DFT results

We ran r2SCAN on tetragonal KLaCr2O6 in P4/mmm (under 4 GPa pressure) and found that its total magnetic moment per atom is 0.40 μ_B/atom. When orthorhombic FePdB in Ima2 is calculated with LDA, the total magnetic moment per atom is 0.77 μ_B/atom. We ran r2SCAN on monoclinic Fe4AsP in P21/m (spin-polarized, FM) and found that its total magnetic moment per atom is 1.35 μ_B/atom. We ran HSEsol on hexagonal WVMo2S8 in P-6m2 and found that its total magnetic moment per atom is 0.08 μ_B/atom. When cubic RePtNiGa in F-43m (lattice fixed to that of MnPtNiGa) is calculated with r2SCAN, the total magnetic moment per atom is 0.41 μ_B/atom. We ran PBEsol on monoclinic RuMn3O8 in Pm (under uniaxial strain of +1.6% in the [100] direction) (remark: not the ground state; doubtful) and found that its total magnetic moment per atom is 0.59 μ_B/atom. When VTaSe4 in P-6m2 (-3% biaxial strain in the (0001) plane) is calculated with PBE, the total magnetic moment per atom is 0.15 μ_B/atom. We ran MS2 on CrFePt3Ni3 in P-4m2 and found that its total magnetic moment per atom is 1.15 μ_B/atom.